second intermediate in the aqueous cleavage of the Si-O bond of Si(OSiH3)(OH)2-OSiH3 (a cluster model of SiO2) by water, 3 further explicit waters, in pure water, associative path; at this point: adduct by B3LYP-D4/C-PCM -> length of the Si–O bond to the leaving group 1.807 Å
an O vacancy holding two H in amorphous Ga-Zn oxide (Ga:Zn = 1:2), mean over sites by DD-PBE0 (remark: a learned potential made the glass; not checked against measurements) -> lowest barrier for a single H hop between metal atoms, charge state 0 0.66 eV, lowest single-step barrier from two metal-bound H atoms to one metal-bound H and a hydroxyl in charge state 0 1.60 eV, lowest activation energy Ea for forming H2 from two metal–hydrogen bonds in one step (charge 0) 1.64 eV
Ag (Fm-3m), Pt on Ag's site at the intrinsic stacking fault on (111), vs. its position in the bulk host by PBEsol on rescaled r2SCAN geometries (VASP) (remark: not checked against measurements) -> relative energy of the site with local hexagonal stacking at a distance of 1.2 Å from the middle of the fault 0.033 eV, site energy at 3.6 Å from the fault center (cubic stacking) 0.010 eV, site energy at 5.9 Å from the fault center (cubic stacking) -0.001 eV
zinc-blende SiGe, Ni_i, alloy with ordered site occupancies, energetically preferred defect structure taken separately for each charge by DD-r2SCAN (remark: not checked against measurements) -> relaxation volume in charge state 0 5.5 Å³, formation energy sensitivity to equibiaxial tensile strain in the (001) plane for the defect with charge 0, ∂E_form/∂ε -39 meV/%, strain derivative of the defect formation energy for uniaxial stress along [110] (tensile strain positive), charge state 0, minimum over defect orientations -28 meV/%, dE_f/dε for uniaxial stress ∥ [110] (ε > 0 in tension, q = 0, max. over orientations) -10 meV/%
amorphous Al2O3 on monolayer MoS2, added F atom (bonded to 1 Al at 1.66 Å; 0.8 Å into the amorphous Al2O3 from the interface) at an O dangling bond (backed by one Al) with F in place of the O (charge 0; 0.8 Å into the amorphous Al2O3 from the interface) in a stack by r2SCAN ΔSCF on HSE06+D3(BJ) geometries (remark: atoms' shifts narrowly missed their lab check; one small model of the interface) -> core-level F 1s binding energy (from the valence band maximum of monolayer MoS2, calibrated to one measured line) 683.84 eV
0.50 ML O/W(110) in the (2×1) phase (3-fold hollow sites), aniline adsorbed, A = 1.13 nm² per cell by r2SCAN+rVV10 -> nearest-neighbour distance from the molecule's N to surface W 2.38 Å, maximum N-C bond elongation upon adsorption 4 %, net charge of the adsorbed molecule by Bader charge analysis 0.15 e
gaseous Ru(CO)4, 10 Pa in 100 Pa N2 by unimolecular rate theory on r2SCAN-D4//PBE0-D3(BJ) (remark: the same calculation in ωB97M-V missed its lab check on main-group rates; faster routes may be missing) -> log10 of the upper limit to the total single-step unimolecular decomposition rate in s⁻¹ at 100 °C -3.7, log10 of the upper limit to the total single-step unimolecular decomposition rate in s⁻¹ at 200 °C 1.1, log10 of the upper limit to the total single-step unimolecular decomposition rate in s⁻¹ at 300 °C 4.1, log10 of the upper limit to the total single-step unimolecular decomposition rate in s⁻¹ at 400 °C 5.4, lower bound on the temperature at which the total one-step unimolecular decomposition rate reaches 0.01 s⁻¹ 130 °C
the reaction HBr* → Br* + H* on Mo(110) precovered with 3.6 Br per nm², 1.12 nm² cell by rev-vdW-DF2 (remark: this method missed its lab check on clean surfaces' barriers; the saddle is mainly another motion than the bond's breaking) -> activation energy from the adsorbed reactant 0.02 eV, reverse Ea relative to isolated adsorbed products 2.34 eV
Al9Ir2 (P21/c) by rev-vdW-DF2 -> enthalpy of formation at 298 K (harmonic approximation) -0.518 eV per atom
defect of charge +2 consisting of holes self-trapped as a peroxide in an amorphous oxide of indium, gallium and zinc in the atomic ratio 1:4:1, on atoms within a few Å of an O site at the VBM, initially bonded to Ga (1.82 Å), Ga (1.91 Å) and In (2.10 Å) by DFT (r2SCAN) (remark: a learned potential made the glass; not checked against measurements, and a related check on crystals missed; one site in one model; includes a lasting rearrangement of the glass) -> trap depth Ec − Et (2+/0) 1.75 eV, trap level Et − Ev (2+/0) 0.14 eV
gas-phase abstraction Cu(iPr-amd) + Cl → Cu(CH3CH(CH2)NC(CH3)NCH(CH3)CH3) + HCl, iPr-amd: N,N'-diisopropylacetamidinate by PBE0-D3(BJ)//ωB97X-D3(BJ) (remark: the same calculation in ωB97M-V missed its lab check on transition metals' reaction enthalpies) -> reaction enthalpy ΔHr (298 K) -47.8 kJ mol⁻¹
amorphous SrTiO3 network, reaction Ti-O + H2O → Ti-OH + H-O of one molecule with one Ti-O bond, for cleavage of one typical 1.83 Å bond between the Ti under attack (bound to 5 O) and the departing O (bound to 2 Ti and 2 Sr, at 90°, 94° and 129° to that bond) by r2SCAN+rVV10 (remark: this method missed its lab check on reaction energies; a learned potential made the glass; other bonds change too; the search is unsure in glasses with a metal; the attacked bond doesn't fully break) -> ΔG_rxn (25 °C, each gas at 1 bar) 0.30 eV, ΔG_rxn (400 °C, each gas at 1 bar) 0.94 eV, ΔG_rxn (900 °C, each gas at 1 bar) 1.76 eV
gaseous GeMe2I⁺, singlet, cation of: iododimethylgermanium by ωB97X-D3(BJ) -> Hirshfeld charge of the germanium atom 0.61 e, sum of Hirshfeld atomic charges within each CH3 ligand 0.11 e, Hirshfeld charge of the iodine atom 0.17 e
N(CH3)2* → CH3NCH2* + H* on the Si-terminated TaSi2(10-12) surface by harmonic transition-state theory on rev-vdW-DF2 (remark: this method missed its lab check on barriers) -> log₁₀ of the forward rate constant kf (s⁻¹) at 200 °C -0.4, log₁₀ of the forward rate constant kf (s⁻¹) at 300 °C 2.1, log₁₀ of the forward rate constant kf (s⁻¹) at 400 °C 3.9, log10(k_rev/s⁻¹) at 300 °C, per site at unit coverages 3.1
reaction InHI⁺(g) → InI⁺(g) + H(g) by ωB97M-V//ωB97X-D3(BJ) (remark: not checked against measurements) -> ΔE of dissociation at 0 K 2.62 eV
aqueous [Cu(C2H3O2)2]⁻, linear, singlet, ligand bound by 2 carboxyl O; ligand, in any protonation state: acetate by B3LYP-D4/C-PCM with no outer waters -> Cu–O coordination distance for the bound carboxyl group 1.879 Å